Calculated properties

Cs2Cd3S4 in Ccce was studied in r2SCAN+rVV10, where its net moment equals 0.00 μB/atom.

FeAuSe2 in Pna21 was studied in DFT (r2SCAN), where its largest atomic moment equals 3.44 μB, its magnetisation equals 0.00 T and its lead of parallel spins over the best other order equals -459 meV per magnetic atom.

GdMgSn in I4/mmm was studied in DFT (r2SCAN), where its volume equals 26.1 Å³/atom.

KSm2AsS2 in P-3m1 was studied in r2SCAN+rVV10, where its energy of formation equals -2.05 eV/atom.

Within r2SCAN+rVV10, Sr2In2Ta3O10 in I4/mmm is found to have a bulk modulus of 124 GPa.

AgCd<sub>3</sub>Te<sub>4</sub> in I-42m was studied in r2SCAN+rVV10, where its bulk modulus equals 43 GPa.

Within hybrid DFT (HSE06), CaTh(PO4)2 in Pmmn is found to have a theoretical band gap of 7.27 eV.

BeGaAlO<sub>4</sub> in Imma was studied in DFT (r2SCAN), where its bulk modulus equals 217 GPa.